DFT results

Calculations on Cu2SbTe3 (space group Cc) with SOGGA11 yield a DOS near E_F (about ±0.4 eV) of 0.484 states/eV per atom.

Calculations on a tantalum-on-hafnium substitution (Ta_Hf) in dihafnium silicide (space group I4/mcm) (1 out of 16) with HSE06 yield a DOS near E_F (about ±0.4 eV) of 0.292 states/eV per atom.

With HSE12s, we obtain for Sc4Sb2AsTe (space group P2/m) a DOS near E_F (about ±0.4 eV) of 0.267 states/eV per atom.

Calculations on a thallium-on-mercury substitution (Tl_Hg) in Cu2HgGeSe2Te2 (space group C2) (1 out of 4) with PBEsol yield a DOS near E_F (about ±0.4 eV) of 0.150 states/eV per atom.

With r2SCAN, we obtain for an aluminum-on-copper substitution (Al_Cu) (next to 4 Cu and 8 Rh) in Rh4Cu5 (space group I4/mmm) (1 out of 15) a DOS near E_F (about ±0.4 eV) of 1.017 states/eV per atom.

Calculations on a neutral titanium-on-cobalt antisite (Ti_Co) in Ti3Co2Al3 (space group P-62m) (calculated in a cell of 24 atoms) with HSE06 yield a DOS near E_F (about ±0.4 eV) of 0.531 states/eV per atom.

With PBEsol, we obtain for ScFeSi (space group P-62m) a DOS near E_F (about ±0.4 eV) of 0.764 states/eV per atom, a spin polarisation in the vicinity of the Fermi level of -9.36 % and a largest single-site spin moment (m_max) of 0.308 μB.

With optB88-vdW, we obtain for a neutral W interstitial in Ta2W3S5Se5 (space group Cm) (30-atom cell) a DOS near E_F (about ±0.4 eV) of 0.262 states/eV per atom.

With vdW-DF2, we obtain for a neutral Sr-on-Ba antisite in BaSrAl4 (space group F-43m) (24-atom cell) a DOS near E_F (about ±0.4 eV) of 0.541 states/eV per atom.

With LAK, we obtain for Sc3In2Al (space group P4/mmm) a DOS near E_F (about ±0.4 eV) of 0.721 states/eV per atom.

Calculations on a neutral Pd-on-La antisite (18-fold site) in LaPdNi3B (space group P6/mmm) (36-atom cell) with r2SCAN yield a DOS near E_F (about ±0.4 eV) of 0.396 states/eV per atom.

Calculations on neutral interstitial carbon (C_i) in Ca2Ni4ZnP3 (space group P-4m2) (calculated in a cell of 30 atoms) with r2SCAN yield a DOS near E_F (about ±0.4 eV) of 0.440 states/eV per atom.

Calculations on Ag5BiTe6 (space group C2/m) with LDA yield a DOS near E_F (about ±0.4 eV) of 0.507 states/eV per atom.

With PBEsol, we obtain for a neutral hafnium-on-titanium antisite (Hf_Ti) in Hf2Ti3Rh (space group R-3m) (calculated in a cell of 24 atoms) a DOS near E_F (about ±0.4 eV) of 1.186 states/eV per atom.

Calculations on Pb substituting for Ga (8-fold site) in Zr5Ga4 (space group P63/mcm) (1 in 16) with HSE06 yield a DOS near E_F (about ±0.4 eV) of 0.718 states/eV per atom.

Calculations on MgMnP (space group P4/nmm) with r²SCAN+rVV10 yield a DOS near E_F (about ±0.4 eV) of 0.374 states/eV per atom, a spin polarisation in the vicinity of the Fermi level of 35.92 % and a largest single-site spin moment (m_max) of 2.420 μB.